Computed values

According to r2SCAN meta-GGA, rhombohedral Sc2SbS [R3m] (remark: metallic, and in good metals electrons carry most of the heat) has a Wiedemann–Franz estimate of κe at room temperature of 8.0 W/(m·K), a ratio of bulk to shear moduli (K/G) of 1.62, a longitudinal sound velocity of 5.57 km/s, a transverse sound velocity of 3.24 km/s, a vm of 3.60 km/s, a TD of 386 K and a glass limit of κ_lat of 0.87 W/(m·K).
According to r2SCAN meta-GGA, Ca4Pd3Si [Pmm2] has a real part of the dielectric function at 633 nm of -3.0 and an imaginary permittivity ε″ at 633 nm of 13.
According to r2SCAN shifted to the HSE06 gap, Ti2NiPdGe2 [Pm] has a long-wavelength refractive index of 4.46, a high-frequency dielectric constant ε∞ of 19.9, a refractive index at 589 nm of 5.65, a Δn(λ → ∞) of 0.073, a birefringence (λ = 589 nm) of 0.477 and an E_onset (direct absorption, α = 1/μm) of 1.37 eV.
At the r2SCAN meta-GGA level, orthorhombic V2Ni5Ru [Pbam] shows a magnetic moment per atom of 0.00 μB per atom.
According to r2SCAN meta-GGA, tetragonal Ni7AlSn2As2 [I4/mmm] has a bare conduction-electron plasma energy Ep of 4.21 eV, a smallest eigenvalue of the unscreened plasma frequency tensor of 2.79 eV, a lowest bulk plasmon energy of 17.43 eV, a negative of the ratio of the real to the imaginary part of the permittivity at 633 nm of 0.35, an αs (opaque sample) of 35 % and a luminous transmittance T_lum for a 10 nm thin film of 21 %.
According to r2SCAN meta-GGA, cubic Au4GeBi [F-43m] has an avg. Bader charge (Au) of -0.23 e, an avg. Bader charge (Ge) of 0.31 e and an avg. Bader charge (Bi) of 0.63 e.
According to r2SCAN meta-GGA, tetragonal LaRuSiN [P4/nmm] has a Si 3p orbital occupancy per atom of 2.2, a silicon 3p band centre (filled states only, Fermi level at zero) of -3.81 eV, a N 2p orbital occupancy per atom of 4.1 and a nitrogen 2p band centre (filled states only, Fermi level at zero) of -3.51 eV.
According to r2SCAN meta-GGA, Sc5Pt4Al [P4/mmm] has a formation energy of -1.14 eV/atom.
At the r2SCAN meta-GGA level, ScPd3In2 [P-3m1] shows an imaginary part of the interband dielectric function at 3 eV of 11 and an imaginary part of the interband dielectric function at 5 eV of 8.5.
According to r2SCAN shifted to the HSE06 gap, monoclinic SmSbO4 [P2_1/c] (remark: 4f levels left out) has an E_onset (direct absorption, α = 1/μm) of 4.48 eV, a calculated onset energy in excess of the band gap Eg of 0.23 eV, an E_onset (direct absorption, α = 10/μm) of 5.26 eV, a linear absorption coefficient (direct transitions, 589 nm) of 0.00 per μm and an ideal solar conversion efficiency of a 0.5 micron thick PV cell without phonon-assisted absorption of 0.0 %.
According to r2SCAN shifted to the HSE06 gap, tetragonal Sr2CuGaO3S [P4/nmm] has a long-wavelength refractive index of 2.16, a high-frequency dielectric constant ε∞ of 4.66, a refractive index at 589 nm of 2.28, a Δn(λ → ∞) of 0.000, a birefringence (λ = 589 nm) of 0.040 and an E_onset (direct absorption, α = 1/μm) of 2.22 eV.
At the r2SCAN meta-GGA level, orthorhombic Y4RhGa3 [Pmm2] shows an avg. Bader charge (Y) of 1.56 e, an avg. Bader charge (Rh) of -1.96 e and an avg. Bader charge (Ga) of -1.43 e.
At the r2SCAN meta-GGA level, tetragonal TaRhPt2 [P4/mmm] shows a 400–700 nm absorption cross section per volume of a sphere in water in the small-particle limit of 6.2 μm²/μm³ and a 700–1350 nm absorption cross section per volume of a sphere in water in the small-particle limit of 3.0 μm²/μm³.
At the r2SCAN meta-GGA level, Ti2VAl [Cmcm] shows a N_3d(EF) of Ti in states/(eV·Ti atom) of 0.66, a N_3d(EF) of V in states/(eV·V atom) of 0.56 and a N_3p(EF) of Al in states/(eV·Al atom) of 0.12.
At the HSE06 hybrid DFT level, Y2Ag3BiSe6 [C2/m] shows a calculated bandgap of 1.58 eV.
According to HSE06 hybrid DFT, C5H5BrCuN3O2 [P21/c] has a calculated Eg (direct) of 1.75 eV and a calculated fundamental gap including spin–orbit effects of 1.71 eV.
According to r2SCAN meta-GGA, cubic CrFe4Pt [F-43m] has a reflectivity (450 nm) of 57 %, a reflectivity (550 nm) of 54 %, a reflectivity (633 nm) of 57 % and a reflectivity (650 nm) of 58 %.
At the r2SCAN meta-GGA level, tetragonal V2Cr3 [I4/mmm] shows a 400–700 nm absorption cross section per volume of a sphere in water in the small-particle limit of 6.8 μm²/μm³ and a 700–1350 nm absorption cross section per volume of a sphere in water in the small-particle limit of 5.8 μm²/μm³.
According to r2SCAN meta-GGA, rhombohedral IrS2Br [R-3m] has an effective mass of electrons of 0.58 m0.
At the r2SCAN shifted to the HSE06 gap level, triclinic TlFeTiS3 [P-1] shows a calculated onset energy in excess of the band gap Eg of 0.01 eV, an E_onset (direct absorption, α = 10/μm) of 1.20 eV, a linear absorption coefficient (direct transitions, 589 nm) of 15 per μm and an ideal solar conversion efficiency of a 0.5 micron thick PV cell without phonon-assisted absorption of 33.1 %.
At the r2SCAN meta-GGA level, tetragonal ordered Hf2.5Ti0.5Fe2 [P4/mmm] shows a Hf 5d orbital occupancy per atom of 3.2, a hafnium 5d band centre (filled states only, Fermi level at zero) of -2.23 eV, a Ti 3d orbital occupancy per atom of 2.9, a titanium 3d band centre (filled states only, Fermi level at zero) of -1.13 eV, a Fe 3d orbital occupancy per atom of 6.9 and an iron 3d band centre (filled states only, Fermi level at zero) of -1.65 eV.
At the r2SCAN+rVV10 level, tetragonal TbZrSb [I4/mmm] shows a D(EF) with spin-orbit interaction of 0.94 per eV per atom.
At the r2SCAN meta-GGA level, InAl2Ge2 [P-3m1] shows an imaginary part of the interband dielectric function at 3 eV of 23 and an imaginary part of the interband dielectric function at 5 eV of 5.9.
According to r2SCAN+rVV10, monoclinic K2PmSmTe4 [P2/m] has an average volume per atom of 36.2 A^3/atom.